Simulation summary

1. tetragonal ordered Mg0.5Hg0.5PbP2 (space group I-4): PBEsol+D3 bulk modulus 63 GPa
2. cubic Ti3NbN (space group Pm-3m), constrained to the Hf3NbN lattice: PBEsol bulk modulus 77 GPa
3. tetragonal Ta2Ir5RuGe4 (space group I4/mmm): MACE-MPA-0 (machine-learned potential) bulk modulus 272 GPa
4. hexagonal LaHgPb (space group P63mc): HSE06 bulk modulus 51 GPa
5. Pd8Sn3 (space group C2/m): r²SCAN bulk modulus 159 GPa
6. tetragonal BeZn3Se4 (space group I-42m): PET-MAD-S 1.6 (machine-learned potential) bulk modulus 64 GPa
7. Fe8Li3ZnGe4 (space group I4/mmm): r²SCAN (remark: doubtful: it relaxed to a cell whose proportions differ from the given one's by over 8%) bulk modulus 64 GPa
8. cubic Pd3Se4 (space group Fd-3m): HSE12s bulk modulus 98 GPa